Within GAM, FrCsAu6Se4 (C2/m) is found to have a ΔE_f of -0.5 eV atom⁻¹.